DFT results

| formula | symmetry | case | functional | remark | energy of substitution [eV] |
|---|---|---|---|---|---|
| GeS2 (germanium(IV) sulfide) | P4_2/nmc, #137 | Ru-for-Ge substitution, 1 in 8 | r2SCAN+D3(BJ) | - | 1.6 |
| Sr5Al5Sn | P-6m2, #187 | Pb-for-Al substitution (3-fold site), 1 in 20 | GGA-PBEsol | - | -0.4 |
| alpha-SnO | P4/nmm | P substituting for Sn, 1 in 16 | r2SCAN+rVV10 | - | 1.3 |
| KO2Cl | Cmcm | Se substituting for Cl, 1 in 8 | r²SCAN | - | -1.8 |
| Ru3CoRh2Al6 | Cmmm, #65 | Ni-for-Co substitution, 1 in 4 | GGA-PBEsol | doubtful: it relaxed to a cell whose proportions differ from the given one's by over 8% | -0.3 |
| 211 MAX phase Ti2AlC | - | O-for-C substitution, 1 in 8 | MACE-MPA-0 (machine-learned potential) | - | -3.3 |
| Ba2Nb5O9 | P4/mmm | Pb substituting for Nb (5-fold site), 1 in 10 | GGA-PBEsol | - | 5.4 |
| Rb2Cu2STe | Amm2, #38 | As-for-S substitution, 1 in 6 | r²SCAN | - | 2.2 |
| ZnN2O6 | Pa-3 | As substituting for N, 1 in 8 | SCAN | doubtful: it includes the strain energy of another functional's geometry | -2.1 |
| tetragonal STO | I4/mcm, #140 | Bi-for-Sr substitution, 1 in 8 | WC | doubtful: it includes the strain energy of another functional's geometry | 5.8 |
| Na3InP2O8 | C2/m, #12 | N-for-O substitution (site 3 of 3), 1 in 24 | GGA-PBEsol | - | 5.0 |
| Ga8P7As | P3m1, #156 | Al-for-Ga substitution (site 6 of 8), 1 in 24 | r2SCAN-L | doubtful: it includes the strain energy of another functional's geometry | -0.5 |
| PtIn2 | Fm-3m, #225 | Na-for-In substitution, 1 in 16 | r²SCAN | doubtful | 0.5 |
| BaCa3Pd | Pm-3m, #221 | Cd-for-Pd substitution, 1 in 8 | r2SCAN+rVV10 | doubtful | 1.2 |
| Pd3AuSn2Sb6 | R-3, #148 | Cd-for-Pd substitution, 1 in 6 | SevenNet-l3i5 (machine-learned potential) | - | 1.3 |
| In7NP3As3 | Imm2 | Ti substituting for In (site 7 of 7), 1 in 14 | MACE-MPA-0 (machine-learned potential) | - | -0.3 |
| Rb2PdO2 | Immm, #71 | S-for-O substitution, 1 in 14 | SevenNet-0+D3(BJ) (machine-learned potential) | - | 1.2 |
| Ga6AlAsSb6 | Imm2, #44 | Ge-for-Sb substitution (site 3 of 3), 1 in 12 | HSE | doubtful | 1.0 |
| M-type gadolinium tantalate | - | Cl-for-O substitution (4-fold site), 1 in 16 | r²SCAN | doubtful: it includes the strain energy of another functional's geometry | 5.5 |
| CdAl4As4Se | R3m | Te substituting for As (site 1 of 4), 1 in 16 | HSE | - | 1.2 |
| ScBi2SbTe6 | Pm, #6 | As-for-Te substitution (site 1 of 6), 1 in 24 | r2SCAN+D3(BJ)-ATM | doubtful: it includes the strain energy of another functional's geometry | 1.1 |
| In2PSb | P3m1, #156 | S-for-P substitution, 1 in 9 | PET-OMAD-S (machine-learned potential) | - | -0.5 |
| CrTiHfN3 | Cm, #8 | Mn-for-Ti substitution (site 1 of 2), 1 in 6 | r²SCAN | doubtful | 2.3 |
| rutile VO2 | P42/mnm | H substituting for O, 1 in 16 | r2SCAN+rVV10 | - | 3.4 |
| V3Ni | Pm-3n | Bi substituting for Ni, 1 in 8 | AM05 | doubtful: it includes the strain energy of another functional's geometry | 2.5 |
| KIBr6 | C2/m | Ba substituting for K, 1 in 4 | HSE | doubtful: the run may have ended in a false, metastable or unconverged electronic or spin state | -1.8 |
| Cs4Cu2SbBi | Amm2, #38 | Hg-for-Cu substitution, 1 in 8 | LDA | doubtful: it includes the strain energy of another functional's geometry | -0.2 |
| Pd3Bi2S2 | C2/m | Mn substituting for Pd (site 2 of 3), 1 in 12 | HSE | - | 0.3 |
| Hg4Zn2Se3Te3 | Pm, #6 | As-for-Se substitution (site 1 of 3), 1 in 6 | r²SCAN | - | 1.2 |
| orthorhombic lanthanum tantalate | - | Hf-for-La substitution, 1 in 4 | LDA | doubtful: it includes the strain energy of another functional's geometry | 1.2 |
| WPO5 | C2/c, #15 | S-for-P substitution, 1 in 4 | GGA-PBEsol | - | 4.8 |
| Zr5Co2Ga | I4/mcm, #140 | Al-for-Ga substitution, 1 in 4 | MS-PBEl | - | 0.6 |